Cd3Mg2Se3Te2 (R3m, No. 160) (-3.6% strain along the [0001] axis, no transverse cell relaxation) was studied in DFT-HSE06, where its calculated E_gap equals 1.4 eV.
Within DFT-r2SCAN, Al2SbAs (P4/mmm, No. 123) (ε_[110] = -1.2%, uniaxial) is found to have an average lateral strain of 0.299 %.